Simulation summary

HgCd2O3 (R-3m), neutral Cd vacancy, Cd-rich by DFT (r2SCAN) => formation energy E_f 5.30 eV
Sc2SiSe4 (Fd-3m) by r²SCAN+rVV10 => formation enthalpy -1.30 eV/atom
calcite-type aluminum orthoborate by r²SCAN+rVV10 => formation enthalpy -3.01 eV/atom
Ga2AsSe (210) (P4/mmm) by DFT (PBEsol) => specific surface energy 0.45 J m-2
V2Te2O9 (Fdd2) by r²SCAN+rVV10 => bulk elastic modulus 47 GPa
Ag2HgSiSeS3 (Cm) by DFT (r2SCAN) => ρ 5.56 g/cc, decomposition energy (negative if stable) 29 meV atom⁻¹, E_coh 3.17 eV/atom
Nb3B2 (P4/mbm) by DFT (r2SCAN) => surface energy of the most stable facet and termination in the B-rich limit 2.95 J m-2
Zr3GeSi (Cmmm) by DFT (r2SCAN) => bulk elastic modulus 134 GPa
MnCoGa (P3m1) by DFT (r2SCAN) (remark: the magnetic order is undecided) => highest magnetic moment on any atom 3.29 Bohr magnetons, magnetization 0.33 T, absolute spin polarisation at the Fermi level 62 %, energy gain of the FM state over the most stable alternative spin configuration -17 meV per magnetic atom
AgP (F-43m) by DFT (r2SCAN) => volume per atom 21.8 Å³/atom
Rb2NpF6 (Cmcm) by DFT (r2SCAN) => particle flatness (Wulff model) 1.14, elongation of the Wulff shape 1.01, Wulff shape sphericity Ψ 0.93
Co2HfAl (Fm-3m), double counting: fixed, kelvin: 600 by r²SCAN+DMFT at 600 K with a fixed double counting => spectral weight on magnetic ions normalised to the total at the poorer edge of the DMFT energy gap, assigned 0 if there is no gap or a broad band sets it 0.00 %
La3VO6 (Cmc21) by DFT (r2SCAN) (remark: the magnetic order is undecided) => net magnetization 0.20 μB per atom
Sr16ScCr7Sb8O48 (I4/m) by r²SCAN+U => volume per atom 12.3 Å³/atom
Ba6La2Al4O15 (Cc) by DFT (r2SCAN) (remark: without LO-TO splitting) => highest phonon wavenumber at q = 0 (without LO–TO splitting) 813 cm⁻¹
TiMnGe2 (Pbam), (001) surface by DFT (r2SCAN) => specific surface energy 1.20 J m-2